Calculated properties

According to r2SCAN, Sr2Ru3Si3 (P4/nmm) has a theoretical density of 5.55 g/cc, an atomization energy per atom of 5.26 eV/atom and a density of states at the Fermi energy of 0.37 per eV per atom.

According to r2SCAN, orthorhombic Pd₂Au₇P (Cmcm) has a theoretical density of 15.96 g/cc, a signed distance to the hull of all other phases (positive above) of 77 meV atom⁻¹, an atomization energy per atom of 3.63 eV/atom and a density of states at the Fermi energy of 0.31 per eV per atom.

At the r2SCAN level, tetragonal La₄LuS₄Cl (I4/m) shows a theoretical density of 6.12 g/cc, a signed distance to the hull of all other phases (positive above) of 104 meV atom⁻¹, an atomization energy per atom of 5.51 eV/atom and a density of states at the Fermi energy of 0.57 per eV per atom.

At the r2SCAN level, orthorhombic Mn₃Rh (Cmcm) shows a theoretical density of 7.85 g/cc, a signed distance to the hull of all other phases (positive above) of 20 meV atom⁻¹, an atomization energy per atom of 4.09 eV/atom and a density of states at the Fermi energy of 0.41 per eV per atom.

According to r2SCAN+U, MnF3 (C2/m) has a theoretical density of 3.87 g/cc and a signed distance to the hull of all other phases (positive above) of 99 meV atom⁻¹. When MnF3 (triclinic, distorted rhombohedral, P-1) is measured, the density is 3.66 g/cm³ (powder, X-ray diffraction).

According to r2SCAN+D4, monoclinic thionyl fluoride (SOF₂) (P2₁) has a theoretical density of 2.30 g/cc and a signed distance to the hull of all other phases (positive above) of -33 meV atom⁻¹.

According to r2SCAN, NbVC2 (I41/amd) (no spin) has a theoretical density of 6.84 g/cc, an atomization energy per atom of 7.10 eV/atom and a density of states at the Fermi energy of 0.502 per eV per atom.

According to r2SCAN, monoclinic RbXeF₇ (Cm) has a theoretical density of 3.85 g/cc and an atomization energy per atom of 2.04 eV/atom.

At the r2SCAN level, SrCaMg2Si2 (P21/m) shows a theoretical density of 2.68 g/cc, a signed distance to the hull of all other phases (positive above) of 13 meV atom⁻¹ and an atomization energy per atom of 3.25 eV/atom.

According to r2SCAN+rVV10, tetragonal CsAuBrCl₂ (I4/mmm) has a theoretical density of 5.20 g/cc, a signed distance to the hull of all other phases (positive above) of 14 meV atom⁻¹ and an atomization energy per atom of 2.92 eV/atom.

According to r2SCAN, monoclinic AgTaO₂(TeO₃) (C2/m) has a theoretical density of 6.92 g/cc, a signed distance to the hull of all other phases (positive above) of 62 meV atom⁻¹ and an atomization energy per atom of 5.16 eV/atom.

According to r2SCAN+U, triclinic LiMn₂O₂(PO₄) (P1̄) has a theoretical density of 3.87 g/cc and a signed distance to the hull of all other phases (positive above) of 67 meV atom⁻¹.